DFT results

- SnPtS2Se2 in C2/m, #12, two-dimensional crystal, 1 layer: PBE+D3(BJ) formation energy per atom -0.32 eV per atom
- BaSr2ZrTi2O9 in P-3m1: DFT-PBE (remark: doubtful: it includes the strain energy of another functional's geometry) formation energy per atom -3.14 eV per atom
- Sr2PH in P3m1, #156: DFT-PBE (remark: doubtful: it includes the strain energy of another functional's geometry) formation energy per atom -0.79 eV per atom
- TiNbGa2 in Pmmm, #47: MACE-MPA-0 (machine-learned potential) formation energy per atom -0.39 eV per atom
- Pd8Sn3PbGe4 in Cm, #8: DFT-PBE formation energy per atom -0.40 eV per atom
- Ge2BiSbTe5 in R3m, #160: revPBE (remark: doubtful: it includes the strain energy of another functional's geometry) formation energy per atom -0.12 eV per atom
- TaW2Mo in Cmm2: DFT-PBEsol formation energy per atom -0.07 eV per atom
- Ti6CN5 in C2/m: BLYP (remark: doubtful: it includes the strain energy of another functional's geometry) formation energy per atom -1.56 eV per atom
- beta-germanium nitride in P6_3/m, #176: DFT-PBE formation energy per atom 0.00 eV per atom; vs experiment: Ge3N4 (phase not stated): formation enthalpy -68.2 kJ/mol (298 K)
- Cd4Hg2S3Se3 in P3m1: DFT-PBEsol (remark: doubtful: it includes the strain energy of another functional's geometry) formation energy per atom -0.47 eV per atom
- TaTiCo6Al4 in Pmm2: DFT-PBE formation energy per atom -0.51 eV per atom
- copper diphosphide in P2_1/c, #14: DFT-PBEsol (remark: doubtful: it includes the strain energy of another functional's geometry) formation energy per atom -0.14 eV per atom; vs experiment: formation enthalpy -29 kcal/mol, or -0.419 eV/atom (298 K)
- Ga2ScAlSe6 in R3, #146: PET-MAD-S 1.6+D3(BJ) (machine-learned potential) formation energy per atom -0.94 eV per atom
- NbV3O8 in C222, #21: DFT-PBEsol formation energy per atom -2.50 eV per atom
- PdTe2 in Pa-3: DFT-PBEsol formation energy per atom -0.34 eV per atom; vs experiment: PdTe2 (P-3m1): formation enthalpy -75.75 kJ/mol (298.15 K, solution calorimetry)
- Hg7SeSTe5 in Cm, #8: SCAN (remark: doubtful: it includes the strain energy of another functional's geometry) formation energy per atom -0.16 eV per atom